Simulation summary

Q: What does r2SCAN+rVV10 give for Ca-Si codoped zincblende AlN with 8.33% and 8.33% of the cations replaced, respectively (zero external stress, random alloy modelled by one Al40Ca4Si4N48 SQS)?
A: The volume per cation site is 21.53 Å^3.

Q: What does r2SCAN+rVV10//rev-vdW-DF2 give for the reaction Mo((CH3)3CNH)N* + H* → MoN* + (CH3)3CNH2* on Mo/N-terminated β-Mo2N(001) (remark: this method puts whole depositions too far uphill)?
A: The surface reaction energy ΔE, each adsorbate in its own cell is 0.96 eV.